- cubic rhodium aluminide (Pm-3m, no. 221), Ge diffusion via vacancies, Rh-site substitutional–vacancy pair, vacancy also on the Rh site: PBEsol on r2SCAN geometries (remark: not checked against measurements) vacancy–solute binding energy, positive for attraction 0.12 eV
- cubic Mo<sub>3</sub>Al (Pm-3n, no. 223), Ag diffusion via vacancies, Mo-site substitutional–vacancy pair, vacancy also on the Mo site: r²SCAN (remark: not checked against measurements) vacancy–solute binding energy, positive for attraction 1.35 eV
- hexagonal tungsten monocarbide (P-6m2, no. 187), Cd diffusion via vacancies, W-site substitutional–vacancy pair, vacancy also on the W site: optB86b-vdW on r2SCAN geometries (remark: not checked against measurements) vacancy–solute binding energy, positive for attraction 1.00 eV
- Mo3Si (Pm-3n), Ni migration by the vacancy mechanism, on Mo's site, paired with a vacancy of Mo: PBEsol on r2SCAN geometries (remark: not checked against measurements) vacancy–solute binding energy, positive for attraction 0.39 eV